DFT results

Q: What does HSE give for As on Ga's site near the interface of Al2O3 on In0.5Ga0.5As(110) (9.1 Å into the In0.5Ga0.5As from interface 2, the lower (110) face of In0.5Ga0.5As against Al2O3, at a site bonded to 4 As) (remark: one site in one model; one charge is only metastable; this method missed its lab check)?
A: The (+1/0) charge transition level above the VBM of In0.5Ga0.5As is 0.53 eV, the (+1/0) charge transition level below the CBM of In0.5Ga0.5As is -0.01 eV, the thermodynamic transition level ε(+1/0) relative to the valence band maximum of amorphous Al2O3 is 3.90 eV and the conduction band minimum of amorphous Al2O3 minus the (+1/0) charge transition level is 1.54 eV.